Computed values

formula	space group	case	functional	theoretical energy gap [eV]
Ga₄Ti₂Sc (101)	I4/mmm	film thickness 4.2 Å	DFT-HSE06	0.00
Co3Ni	R-3m	(11-20) surface, 6.1 Å film	HSE03	0.00